First-principles data

K4CdAs2 [R-3m] was studied in HSE06, where its magnetization M equals 0.00 Bohr magnetons per atom.
Within r2SCAN, YTaSi₂ [R3̄m] is found to have a magnetization M of 0.00 Bohr magnetons per atom.